Ti2RhPd [P4/mmm]
functional: r2SCAN meta-GGA
energy of formation: -0.65 eV/atom

C₁₂H₁₉NO₂ [Cc, no. 9]
functional: r2SCAN+rVV10
energy of formation: -0.26 eV/atom

calcium gadolinium gallium oxide (CaGdGa₃O₇) [Cmm2, no. 35]
functional: r2SCAN meta-GGA
energy of formation: -2.64 eV/atom

Hf2Cr2Si2C [C2/m]
functional: r2SCAN meta-GGA
energy of formation: -0.52 eV/atom

niobium ruthenium zinc boride (Nb₂Ru₅ZnB₂) [P4/mbm, no. 127]
functional: r2SCAN meta-GGA
energy of formation: -0.46 eV/atom

intermetallic Sc₂RuZn₄ [P4/nmm, no. 129]
functional: r2SCAN meta-GGA
energy of formation: -0.44 eV/atom

Y3Mg3Pt2Cu [P-62m]
functional: r2SCAN meta-GGA
energy of formation: -0.75 eV/atom

Ag₃SbBr₂Cl₆ [C2/m, no. 12]
functional: r2SCAN+rVV10
energy of formation: -0.69 eV/atom

rubidium copper zirconium telluride (Rb₂Cu₂ZrTe₄) [C222, no. 21]
functional: r2SCAN+rVV10
energy of formation: -0.88 eV/atom

YScSn2 [Pmc21]
functional: r2SCAN meta-GGA
energy of formation: -0.71 eV/atom

CdFeTi(PO₄)₃ [R3c, no. 161]
functional: r2SCAN+U
energy of formation: -2.47 eV/atom

intermetallic MgAu₅Ga [P4/mmm, no. 123]
functional: r2SCAN meta-GGA
energy of formation: -0.24 eV/atom

Ag5TeSe2 [I4/mmm]
functional: r2SCAN+rVV10
energy of formation: -0.03 eV/atom

vanadium chromium germanide (V₆CrGe) [Pm3̄, no. 200]
functional: r2SCAN meta-GGA
energy of formation: -0.18 eV/atom

ZrNi2ZnAl4 [I4/mmm]
functional: r2SCAN meta-GGA
energy of formation: -0.57 eV/atom

intermetallic Mg₅Pt₂AgIn₂ [P4/mbm, no. 127]
functional: r2SCAN meta-GGA
energy of formation: -0.41 eV/atom